DFT results

1. amorphous Ge73Ga18Ta9 oxide: r2SCAN+rVV10 (remark: a learned potential made the glass; this method failed its lab check; its conductivities tend to be low) Allen-Feldman thermal conductivity (100 K) 0.348 W/(m K), Allen-Feldman thermal conductivity (150 K) 0.438 W/(m K), Allen-Feldman thermal conductivity (200 K) 0.493 W/(m K), Allen-Feldman thermal conductivity (250 K) 0.531 W/(m K), Allen-Feldman thermal conductivity (400 K) 0.596 W/(m K), Allen-Feldman thermal conductivity (500 K) 0.618 W/(m K)
2. a-Ge–As–Sb–Se (9 at.% Ge, 24 at.% As, 21 at.% Sb and 46 at.% Se): r2SCAN+rVV10 (remark: a learned potential made the glass; this method failed its lab check; its conductivities tend to be low) Allen-Feldman thermal conductivity (100 K) 0.132 W/(m K), Allen-Feldman thermal conductivity (150 K) 0.140 W/(m K), Allen-Feldman thermal conductivity (200 K) 0.143 W/(m K), Allen-Feldman thermal conductivity (250 K) 0.144 W/(m K), Allen-Feldman thermal conductivity (400 K) 0.146 W/(m K), Allen-Feldman thermal conductivity (500 K) 0.147 W/(m K)
3. a-Ge–As–Te–Se (28 at.% Ge, 28 at.% As, 23 at.% Te and 21 at.% Se): r2SCAN+rVV10 (remark: a learned potential made the glass; this method failed its lab check; its conductivities tend to be low) Allen-Feldman thermal conductivity (600 K) 0.152 W/(m K)
4. amorphous Nb53Ta47 oxide: r2SCAN+rVV10 (remark: a learned potential made the glass; the cells have voids; this method failed its lab check; its conductivities tend to be low) Allen-Feldman thermal conductivity (600 K) 0.778 W/(m K)
5. a-GaSnOx (Ga:Sn = 59:41): r2SCAN+rVV10 (remark: a learned potential made the glass; this method failed its lab check; its conductivities tend to be low) Allen-Feldman thermal conductivity (600 K) 0.992 W/(m K)
6. amorphous indium tin zinc oxide (In₀.₅₆Sn₀.₂₄Zn₀.₂O₁.₅₂): r2SCAN+rVV10 (remark: a learned potential made the glass; this method failed its lab check; its conductivities tend to be low) Allen-Feldman thermal conductivity (600 K) 0.914 W/(m K)
7. amorphous Si80B20 oxynitride with 72% N: r2SCAN+rVV10 (remark: a learned potential made the glass; this method failed its lab check; its conductivities tend to be low) Allen-Feldman thermal conductivity (600 K) 1.58 W/(m K)
8. a-Si-Zr-O-N (cation ratio Si:Zr = 95:5, N/(N+O) = 0.59): r2SCAN+rVV10 (remark: a learned potential made the glass; this method failed its lab check; its conductivities tend to be low) Allen-Feldman thermal conductivity (100 K) 0.431 W/(m K), Allen-Feldman thermal conductivity (150 K) 0.674 W/(m K), Allen-Feldman thermal conductivity (200 K) 0.860 W/(m K), Allen-Feldman thermal conductivity (250 K) 1.00 W/(m K), Allen-Feldman thermal conductivity (400 K) 1.25 W/(m K), Allen-Feldman thermal conductivity (500 K) 1.34 W/(m K)
9. a-SiC (atomic ratio Si:C = 15:85, density 2.106 g/cm³): r2SCAN+rVV10 (remark: a learned potential made the glass; this method failed its lab check; its conductivities tend to be low) Allen-Feldman thermal conductivity (600 K) 1.63 W/(m K)
10. a-Ge–Si–Te–Se (12 at.% Ge, 21 at.% Si, 38 at.% Te and 29 at.% Se): r2SCAN+rVV10 (remark: a learned potential made the glass; this method failed its lab check; its conductivities tend to be low) Allen-Feldman thermal conductivity (100 K) 0.107 W/(m K), Allen-Feldman thermal conductivity (150 K) 0.113 W/(m K), Allen-Feldman thermal conductivity (200 K) 0.116 W/(m K), Allen-Feldman thermal conductivity (250 K) 0.117 W/(m K), Allen-Feldman thermal conductivity (400 K) 0.119 W/(m K), Allen-Feldman thermal conductivity (500 K) 0.120 W/(m K)
11. amorphous Ta95Si5 oxide: r2SCAN+rVV10 (remark: a learned potential made the glass; this method failed its lab check; its conductivities tend to be low) Allen-Feldman thermal conductivity (100 K) 0.345 W/(m K), Allen-Feldman thermal conductivity (150 K) 0.455 W/(m K), Allen-Feldman thermal conductivity (200 K) 0.533 W/(m K), Allen-Feldman thermal conductivity (250 K) 0.591 W/(m K), Allen-Feldman thermal conductivity (400 K) 0.693 W/(m K), Allen-Feldman thermal conductivity (500 K) 0.728 W/(m K)
12. amorphous Si35Ti7Te58 oxide: r2SCAN+rVV10 (remark: a learned potential made the glass; this method failed its lab check; its conductivities tend to be low) Allen-Feldman thermal conductivity (600 K) 0.646 W/(m K)
13. amorphous Ge30Te57Se13: r2SCAN+rVV10 (remark: a learned potential made the glass; this method failed its lab check; its conductivities tend to be low) Allen-Feldman thermal conductivity (600 K) 0.134 W/(m K)
14. a-Ge–Te (29 at.% Ge and 71 at.% Te): r2SCAN+rVV10 (remark: a learned potential made the glass; this method failed its lab check; its conductivities tend to be low) Allen-Feldman thermal conductivity (100 K) 0.124 W/(m K), Allen-Feldman thermal conductivity (150 K) 0.128 W/(m K), Allen-Feldman thermal conductivity (200 K) 0.130 W/(m K), Allen-Feldman thermal conductivity (250 K) 0.130 W/(m K), Allen-Feldman thermal conductivity (400 K) 0.131 W/(m K), Allen-Feldman thermal conductivity (500 K) 0.131 W/(m K)
15. amorphous Ge46Se54: r2SCAN+rVV10 (remark: a learned potential made the glass; this method failed its lab check; its conductivities tend to be low) Allen-Feldman thermal conductivity (100 K) 0.172 W/(m K), Allen-Feldman thermal conductivity (150 K) 0.185 W/(m K), Allen-Feldman thermal conductivity (200 K) 0.190 W/(m K), Allen-Feldman thermal conductivity (250 K) 0.193 W/(m K), Allen-Feldman thermal conductivity (400 K) 0.196 W/(m K), Allen-Feldman thermal conductivity (500 K) 0.197 W/(m K)
16. a-TaLaOx (Ta:La = 77:23): r2SCAN+rVV10 (remark: a learned potential made the glass; this method failed its lab check; its conductivities tend to be low) Allen-Feldman thermal conductivity (100 K) 0.357 W/(m K), Allen-Feldman thermal conductivity (150 K) 0.470 W/(m K), Allen-Feldman thermal conductivity (200 K) 0.553 W/(m K), Allen-Feldman thermal conductivity (250 K) 0.613 W/(m K), Allen-Feldman thermal conductivity (400 K) 0.715 W/(m K), Allen-Feldman thermal conductivity (500 K) 0.749 W/(m K)